Relaxed structures from a DFT study of GaMe3 adsorbed on fluorinated MgO(111), with 13.1 bridging F per nm²

They can include metastable forms and reference structures, such as a clean host or a free molecule. Learned potentials proposed many of the starting structures, and made any amorphous part.

A slab (C3F24GaH9Mg36O24), relaxed in r2SCAN+rVV10 with the first 24 atoms held:
97
Lattice="10.2758 0 0 -5.1379 8.8991 0 0 0 28" pbc="T T F"
F 3.424 0.003 5
F 8.561 0.003 5
F 0.855 1.486 5
F 5.992 1.486 5
F -1.715 2.969 5
F 3.424 2.969 5
F 0.855 4.452 5
F 5.992 4.452 5
F -1.714 5.936 5
F 3.424 5.936 5
F -4.283 7.419 5
F 0.855 7.419 5
Mg -0.002 0.003 5.961
Mg 5.136 0.003 5.961
Mg 2.567 1.486 5.961
Mg 7.705 1.486 5.961
Mg -0.002 2.969 5.961
Mg 5.136 2.969 5.961
Mg -2.571 4.452 5.961
Mg 2.567 4.452 5.961
Mg -0.002 5.936 5.961
Mg 5.136 5.936 5.961
Mg -2.571 7.419 5.961
Mg 2.567 7.419 5.961
O 1.71 0.003 7.176
O 6.849 0.004 7.178
O -0.858 1.486 7.177
O 4.28 1.486 7.176
O 1.71 2.969 7.178
O 6.849 2.969 7.178
O -0.859 4.452 7.177
O 4.28 4.452 7.176
O -3.427 5.934 7.177
O 1.711 5.936 7.176
O -0.858 7.419 7.176
O 4.28 7.419 7.176
Mg 3.424 0.003 8.387
Mg 8.562 0.003 8.388
Mg 0.855 1.486 8.389
Mg 5.992 1.486 8.389
Mg -1.714 2.969 8.389
Mg 3.424 2.969 8.387
Mg 0.854 4.453 8.388
Mg 5.992 4.452 8.388
Mg -1.714 5.936 8.389
Mg 3.423 5.936 8.387
Mg -4.283 7.419 8.387
Mg 0.854 7.419 8.387
O 5.136 0.002 9.597
O 10.274 0.002 9.598
O 2.568 1.486 9.596
O 7.709 1.49 9.605
O -0.007 2.97 9.605
O 5.136 2.97 9.598
O 7.707 4.447 9.605
O 2.567 4.452 9.598
O -0.001 5.935 9.598
O 5.136 5.935 9.598
O -2.571 7.419 9.596
O 2.567 7.419 9.598
Mg 1.712 0.001 10.816
Mg 6.848 0 10.813
Mg -0.855 1.482 10.816
Mg 4.278 1.486 10.816
Mg 1.714 2.97 10.813
Mg 6.844 2.969 10.816
Mg -0.856 4.457 10.816
Mg 4.279 4.453 10.816
Mg -3.429 5.938 10.813
Mg 1.712 5.936 10.816
Mg -0.857 7.421 10.816
Mg 4.28 7.418 10.816
F 3.424 0.003 11.773
F 8.559 0.002 11.773
F 0.859 1.488 11.762
F 5.992 1.482 11.762
F -1.714 2.969 11.816
F 3.425 2.97 11.774
F 0.857 4.45 11.773
F 5.994 4.455 11.773
F -1.718 5.938 11.762
F 3.424 5.936 11.775
F 0.855 7.417 11.774
F 5.991 7.419 11.774
H 9.589 0.638 14.085
H 6.034 3.252 14.086
H -0.201 5.025 14.085
H 6.407 1.541 14.378
H 0.608 1.818 14.378
H -1.87 5.556 14.379
Ga -1.71 2.971 14.534
C -0.399 1.517 14.665
C 6.651 2.564 14.665
C -1.105 4.834 14.666
H -0.363 1.202 15.713
H 6.361 2.689 15.714
H -0.851 5.022 15.714

A slab (C3F24GaH9Mg36O24), relaxed in r2SCAN+rVV10 with the first 24 atoms held:
97
Lattice="10.2758 0 0 -5.1379 8.8991 0 0 0 28" pbc="T T F"
F 3.424 0.003 5
F 8.561 0.003 5
F 0.855 1.486 5
F 5.992 1.486 5
F -1.715 2.969 5
F 3.424 2.969 5
F 0.855 4.452 5
F 5.992 4.452 5
F -1.714 5.936 5
F 3.424 5.936 5
F -4.283 7.419 5
F 0.855 7.419 5
Mg -0.002 0.003 5.961
Mg 5.136 0.003 5.961
Mg 2.567 1.486 5.961
Mg 7.705 1.486 5.961
Mg -0.002 2.969 5.961
Mg 5.136 2.969 5.961
Mg -2.571 4.452 5.961
Mg 2.567 4.452 5.961
Mg -0.002 5.936 5.961
Mg 5.136 5.936 5.961
Mg -2.571 7.419 5.961
Mg 2.567 7.419 5.961
O 1.71 0.003 7.176
O 6.849 0.002 7.178
O -0.858 1.486 7.176
O 4.28 1.486 7.176
O 1.712 2.97 7.178
O 6.849 2.969 7.176
O -0.858 4.453 7.176
O 4.279 4.453 7.178
O 1.711 5.936 7.178
O 6.848 5.935 7.178
O -0.858 7.419 7.176
O 4.28 7.419 7.178
Mg 3.423 0.003 8.388
Mg 8.562 0.003 8.389
Mg 0.854 1.486 8.387
Mg 5.992 1.486 8.387
Mg -1.714 2.969 8.387
Mg 3.424 2.969 8.389
Mg 0.854 4.453 8.389
Mg 5.992 4.452 8.388
Mg -1.714 5.936 8.387
Mg 3.423 5.936 8.39
Mg -4.284 7.419 8.389
Mg 0.854 7.418 8.389
O -0.002 0.003 9.599
O 5.136 0.003 9.597
O 2.567 1.486 9.597
O 7.705 1.486 9.598
O -0.002 2.969 9.597
O 5.137 2.969 9.598
O -2.571 4.452 9.598
O 2.57 4.457 9.606
O -0.002 5.935 9.599
O 5.131 5.935 9.605
O -2.57 7.419 9.597
O 2.57 7.414 9.607
Mg 1.712 0.004 10.816
Mg 6.847 0.006 10.812
Mg -0.858 1.487 10.815
Mg 4.28 1.484 10.816
Mg 1.709 2.966 10.812
Mg 6.85 2.968 10.815
Mg 4.282 4.448 10.817
Mg -0.859 4.452 10.816
Mg -3.424 5.935 10.812
Mg 1.707 5.936 10.819
Mg -0.86 7.419 10.816
Mg 4.282 7.423 10.818
F 3.424 0.003 11.774
F 8.557 0.005 11.77
F 0.853 1.486 11.774
F 5.992 1.487 11.774
F -1.714 2.969 11.774
F 3.42 2.967 11.765
F 0.855 4.447 11.77
F 5.996 4.455 11.77
F -1.714 5.935 11.774
F 3.425 5.935 11.817
F -4.28 7.417 11.766
F 0.854 7.423 11.766
H 4.18 8.363 14.121
H 5.265 4.084 14.197
H 0.986 5.276 14.181
H 3.655 3.341 14.315
H 1.148 7.04 14.318
H 5.616 7.352 14.383
Ga 3.466 5.914 14.56
C 4.294 4.14 14.692
C 1.515 6.083 14.689
C 4.583 7.523 14.687
H 1.248 6.021 15.749
H 4.596 7.83 15.739
H 4.465 3.944 15.756

A slab (C3F24GaH9Mg36O24), relaxed in r2SCAN+rVV10 with the first 24 atoms held:
97
Lattice="10.2758 0 0 -5.1379 8.8991 0 0 0 28" pbc="T T F"
F 3.424 0.003 5
F 8.561 0.003 5
F 0.855 1.486 5
F 5.992 1.486 5
F -1.715 2.969 5
F 3.424 2.969 5
F 0.855 4.452 5
F 5.992 4.452 5
F -1.714 5.936 5
F 3.424 5.936 5
F -4.283 7.419 5
F 0.855 7.419 5
Mg -0.002 0.003 5.961
Mg 5.136 0.003 5.961
Mg 2.567 1.486 5.961
Mg 7.705 1.486 5.961
Mg -0.002 2.969 5.961
Mg 5.136 2.969 5.961
Mg -2.571 4.452 5.961
Mg 2.567 4.452 5.961
Mg -0.002 5.936 5.961
Mg 5.136 5.936 5.961
Mg -2.571 7.419 5.961
Mg 2.567 7.419 5.961
O 1.711 0.003 7.178
O 6.849 0.003 7.176
O -0.858 1.486 7.178
O 4.279 1.486 7.178
O 1.711 2.969 7.178
O 6.848 2.969 7.176
O -0.858 4.451 7.178
O 4.28 4.453 7.176
O -3.427 5.935 7.176
O 1.711 5.935 7.176
O -0.858 7.419 7.176
O 4.281 7.42 7.178
Mg 3.424 0.002 8.389
Mg 8.561 0.003 8.389
Mg 0.855 1.486 8.388
Mg 5.992 1.486 8.388
Mg -1.715 2.969 8.389
Mg 3.424 2.97 8.389
Mg 0.855 4.453 8.389
Mg 5.993 4.452 8.388
Mg -1.714 5.935 8.388
Mg 3.424 5.936 8.388
Mg -4.283 7.418 8.389
Mg 0.855 7.419 8.387
O 0.002 0.007 9.606
O 5.136 0.003 9.598
O 2.562 1.487 9.606
O 7.704 1.487 9.597
O 0 2.964 9.606
O 5.135 2.969 9.6
O -2.57 4.451 9.6
O 2.569 4.453 9.597
O -0.002 5.935 9.598
O 5.137 5.937 9.6
O -2.571 7.417 9.597
O 2.568 7.419 9.598
Mg 6.846 0.003 10.815
Mg 4.28 1.486 10.819
Mg 9.414 1.486 10.814
Mg 1.713 2.973 10.813
Mg 6.847 2.969 10.816
Mg -0.858 4.453 10.819
Mg 4.281 4.454 10.816
Mg -3.425 5.934 10.816
Mg 1.713 5.938 10.815
Mg -0.856 7.415 10.815
Mg 4.28 7.418 10.82
Mg -3.424 8.898 10.813
F 8.558 0.005 11.763
F 0.856 1.486 11.815
F 5.992 1.486 11.776
F 3.422 2.972 11.774
F 8.56 2.966 11.774
F 0.859 4.454 11.763
F 5.993 4.452 11.775
F -1.714 5.935 11.776
F 3.425 5.935 11.776
F -4.279 7.419 11.774
F 0.855 7.419 11.773
F -1.715 8.897 11.763
H 3.396 1.776 14.107
H -0.645 3.527 14.112
H 4.999 8.049 14.111
H 3.032 0.059 14.382
H 8.833 0.325 14.379
H 1.026 4.067 14.378
Ga 0.871 1.484 14.562
C 9.836 0.028 14.684
C 2.787 1.078 14.683
C 0.267 3.347 14.684
H 3.084 1.191 15.731
H 0.026 3.549 15.733
H 4.645 8.618 15.733

A slab (C3F24GaH9Mg36O24), relaxed in r2SCAN+rVV10 with the first 24 atoms held:
97
Lattice="10.2758 0 0 -5.1379 8.8991 0 0 0 28" pbc="T T F"
F 3.424 0.003 5
F 8.561 0.003 5
F 0.855 1.486 5
F 5.992 1.486 5
F -1.715 2.969 5
F 3.424 2.969 5
F 0.855 4.452 5
F 5.992 4.452 5
F -1.714 5.936 5
F 3.424 5.936 5
F -4.283 7.419 5
F 0.855 7.419 5
Mg -0.002 0.003 5.961
Mg 5.136 0.003 5.961
Mg 2.567 1.486 5.961
Mg 7.705 1.486 5.961
Mg -0.002 2.969 5.961
Mg 5.136 2.969 5.961
Mg -2.571 4.452 5.961
Mg 2.567 4.452 5.961
Mg -0.002 5.936 5.961
Mg 5.136 5.936 5.961
Mg -2.571 7.419 5.961
Mg 2.567 7.419 5.961
O 1.711 0.003 7.177
O 6.849 0.003 7.176
O -0.857 1.486 7.177
O 4.279 1.486 7.178
O 1.711 2.968 7.178
O 6.849 2.969 7.176
O -0.857 4.451 7.177
O 4.28 4.452 7.176
O -3.427 5.935 7.176
O 1.711 5.936 7.176
O -0.858 7.418 7.176
O 4.281 7.42 7.177
Mg 3.424 0.002 8.388
Mg 8.561 0.002 8.388
Mg 0.855 1.486 8.387
Mg 5.992 1.486 8.388
Mg -1.715 2.969 8.388
Mg 3.424 2.97 8.388
Mg 0.855 4.453 8.388
Mg 5.993 4.452 8.387
Mg -1.714 5.934 8.387
Mg 3.424 5.936 8.387
Mg -4.283 7.418 8.388
Mg 0.855 7.418 8.387
O 0.001 0.006 9.605
O 5.136 0.003 9.598
O 2.563 1.486 9.605
O 7.705 1.486 9.596
O 0.001 2.964 9.605
O 5.136 2.968 9.598
O -2.57 4.451 9.598
O 2.568 4.453 9.596
O -0.001 5.934 9.598
O 5.137 5.936 9.598
O -2.57 7.417 9.595
O 2.568 7.419 9.598
Mg 6.846 0.002 10.814
Mg 4.281 1.485 10.821
Mg 9.415 1.485 10.812
Mg 1.713 2.972 10.812
Mg 6.846 2.968 10.813
Mg -0.857 4.452 10.82
Mg 4.282 4.455 10.813
Mg -3.424 5.932 10.813
Mg 1.713 5.937 10.814
Mg -0.856 7.415 10.814
Mg 4.28 7.418 10.82
Mg -3.424 8.898 10.811
F 8.559 0.006 11.767
F 0.856 1.485 11.813
F 5.993 1.486 11.774
F 3.422 2.974 11.768
F 8.558 2.964 11.768
F 0.86 4.452 11.767
F 5.993 4.452 11.773
F -1.714 5.934 11.774
F 3.425 5.935 11.774
F -4.277 7.417 11.767
F 0.855 7.418 11.773
F -1.715 8.896 11.766
H 3.321 2.211 14.191
H -0.989 3.231 14.196
H 5.429 7.883 14.205
H 3.233 0.441 14.326
H 0.588 4.038 14.327
H 3.939 8.844 14.315
Ga 0.872 1.476 14.581
C 2.829 1.382 14.701
C -0.024 3.218 14.704
C 4.951 8.727 14.703
H 3.1 1.453 15.76
H -0.218 3.417 15.763
H 4.865 8.466 15.763
